Computed values

TiSnS$_{4}$ (titanium tin sulfide) in No. 156, neutral missing Ti atom (site 2 of 2), cell size N$_{atoms}$ = 36 | HSE06+D3(BJ) | calculated widest band gap in the vicinity of the Fermi level: 1.286 eV | calculated gap between the highest occupied and lowest unoccupied levels: 1.286 eV